In5SnSb3Te in C2221
functional: HSE
computed energy gap: 0.36 eV

Li4Ni3Sn3Sb2O16 in Cm
functional: r2SCAN+U
mass loss as O2 in the first decomposition step: 1.0 %

Sm3GaO6 in Cmc21
functional: HSE
remark: 4f levels left out
computed energy gap: 5.29 eV

Y6Bi17NiO36 in P1
functional: r²SCAN
remark: the magnetic order is undecided
largest local moment: 1.82 Bohr magnetons
magnetization: 0.03 T
magnetic energy difference ΔE = E_other − E_FM (lowest-energy other order): 0.0 meV per magnetic atom

Ti2CN in R-3m
functional: r2SCAN+rVV10
bulk modulus: 286 GPa

Cu7Ag in Pmmm, (111) surface plane
functional: r²SCAN
surface formation energy: 1.48 J/m²

Sr3PbV12O32 in C2/m
functional: r2SCAN+U
V/N: 14.1 A^3/atom

MgCd4Se5 in I-4, interstitial O
functional: r2SCAN+rVV10, against HSE06's band edges
defect donor level below the conduction band edge: 1.70 eV
acceptor energy level E_A measured from the top of the valence band: 1.54 eV
deepest defect level measured from the nearest band edge: 0.40 eV

ordered Mg0.5Hg0.5O in R-3m
functional: r²SCAN
computed energy gap: 2.37 eV

NbSi7O16 in P1
functional: HSE
computed energy gap: 2.69 eV

Cu2CdIn2Se5 in Cm
functional: the study of doping limits (r2SCAN+rVV10, against HSE06's band edges)
n-type doping limit below the CBM: -0.129 eV
p-type dopability limit above the valence band edge: 0.04 eV

Ge3F8 in P21/c, S(Ge) defect
functional: the study of a defect in HSE06 (with r2SCAN+rVV10's lattice and size correction)
HSE06 donor ionization energy: 3.77 eV
acceptor transition level of the defect above the valence band maximum (HSE06): 2.16 eV
HSE06 ionization energy of the deepest defect level, measured from the nearer band edge: 2.24 eV

LiAgF2 in R-3m
functional: G0W0 from r2SCAN
computed direct–fundamental quasiparticle gap difference (G₀W₀, electron–hole interaction neglected): 1.63 eV

SnB2O3F2 in P31m
functional: r²SCAN
magnetization M: 0.00 μ_B/atom

Zr3Al3C5 in P63/mmc, (0001) surface plane
functional: the study of adsorption in HSE06+D4 (starting from r2SCAN's structures)
remark: on one of two sides that nearly tie
ΔE_H* (HSE06+D4): -1.12 eV

RbAg2SbS4 in P3221
functional: G0W0 from r2SCAN (with r2SCAN's spin-orbit coupling added)
computed energy difference between the lowest direct and fundamental quasiparticle gaps (G₀W₀ including spin–orbit coupling): 0.12 eV